Computed values

tetragonal NbNiSi₂ (P4/nmm) / TM (remark: doubtful: it includes the strain energy of another functional's geometry) / heat of formation: -0.71 eV atom⁻¹
tetragonal Ba₃NiN₂O (P4/mmm), neutral native barium interstitial (Baᵢ), 28-atom cell, from the pure elements / r2SCAN meta-GGA / energy of formation: 3.57 eV
tetragonal FeIn₂O₄ (I4₁/amd), copper replacing iron (CuFe), 1 in 4 / DFT (PBEsol) / DOS near E_F (about ±0.4 eV): 0.428 states/eV per atom / spin polarisation of the electronic states near the Fermi level: -81.27 % / net μ_spin per cell: 13.19 μB / largest atomic spin magnetic moment: 3.542 μB
rhombohedral Cu₄Al₃ (R3̄) / TM / DOS near E_F (about ±0.4 eV): 0.189 states/eV per atom
monoclinic CaSe₂O₅ (C2/c), (001)-oriented surface, 13.4 Å film / BEEF-vdW (remark: doubtful: it includes the strain energy of another functional's geometry) / specific surface energy: 0.26 J/m2
monoclinic AgZnBi (C2/m), neutral antisite silver on the bismuth sublattice (AgBi), 24-atom cell / r2SCAN meta-GGA / DOS near E_F (about ±0.4 eV): 0.300 states/eV per atom
tetragonal Fe₈Zn (I4/mmm), (100)-oriented surface, 8.4 Å film / r2SCAN meta-GGA / specific surface energy: 2.50 J/m2
Bi2Sb2S3 (R-3m), neutral S-on-Sb antisite, 28-atom cell / r2SCAN+D3(BJ) / average outward displacement of the defect's nearest neighbors: 0.046 Å / maximum host-atom displacement: 0.139 Å
orthorhombic ordered Hg₀.₅Zn₀.₅Te (Pmn2₁), (100)-oriented surface, 6.6 Å film / DFT (PBEsol) / conduction band minimum below the vacuum level: 3.86 eV
h-BaTiO₃, selenium replacing oxygen (SeO) (site 1 of 2), 1 in 18 / r2SCAN meta-GGA / ΔE_sub: 4.74 eV
monoclinic Cd₂Mn₃O₈ (C2/m) / DFT (PBEsol) (remark: not the ground state) / largest atomic spin magnetic moment: 2.571 μB
hexagonal Sc₅Te₃ (P6₃/mcm), titanium replacing scandium (TiSc) (5-fold site), 1 in 20 / r2SCAN meta-GGA / DOS near E_F (about ±0.4 eV): 0.829 states/eV per atom
wolframite-type NiMoO₄, zinc replacing nickel (ZnNi), 1 in 4 / r2SCAN+rVV10 (remark: not the ground state) / net μ_spin per cell: 6 μB / largest atomic spin magnetic moment: 1.653 μB
tetragonal AuCu₄Zn₄ (I4/mmm) / DFT (PBEsol) / DOS near E_F (about ±0.4 eV): 0.288 states/eV per atom
monoclinic Mo₂V₂S₅Te₃ (Cm), antimony replacing tellurium (Sb_Te) (site 3 of 3), 1 in 6 / BEEF-vdW / DOS near E_F (about ±0.4 eV): 0.530 states/eV per atom
TaPt8 (I4/mmm), (110) surface, 17.7 Å film / WC / DOS near E_F (about ±0.2 eV): 0.961 states/eV per atom
monoclinic Pd₃Au₂AgSn₆ (C2/m), (100)-oriented surface, 19.8 Å film / HISS / E_vac − E_F: 4.51 eV
Cs3AlGa2Bi3H3 (R3) / DFT-LDA / G_H: 16.94 GPa / aggregate Young's modulus Y (VRH): 42.41 GPa / highest Γ-point phonon frequency of the simulation cell: 1692 1/cm / Poisson's ratio (Voigt–Reuss–Hill average): 0.252 / longitudinal wave velocity of the polycrystalline aggregate: 2.933 km/s / polycrystalline shear wave velocity: 1.689 km/s
ThSi2-type YSi₂ (I4₁/amd), rhodium replacing silicon (RhSi), 1 in 20 / r2SCAN+SOC (remark: doubtful: it includes the strain energy of another functional's geometry) / ΔE_sub: -3.12 eV
tetragonal Cu₂RhTi₂Al (I4/mmm) / DFT (PBEsol) (remark: doubtful: the cell and its end members may not have kept one structure) / energy of mixing ΔE_mix (reference states: Cu₂RhAl₃ and Cu₂RhTi₃, both in space group P4/mmm): -78.42 meV atom⁻¹
trigonal Nb₂Sn₂S₇Se (P3m1), bismuth replacing niobium (BiNb) (next to 3 S and 3 Se), 1 in 6 / DFT-LDA / DOS near E_F (about ±0.4 eV): 0.353 states/eV per atom
trigonal RbGeO₆I (P312), neutral argon in an interstitial position (Arᵢ), 27-atom cell, from the pure elements / OFR2 (remark: doubtful: it includes the strain energy of another functional's geometry) / energy of formation: 0.89 eV
rhombohedral LiVSe₂ (R3m) / r2SCAN meta-GGA / hole effective mass (harmonic mean over directions): 1.259 mₑ
KNbO3 (Amm2), Rb substituting for K, 1 in 6 / HSE06 hybrid DFT (remark: doubtful: it includes the strain energy of another functional's geometry) / ΔE_sub: 0.47 eV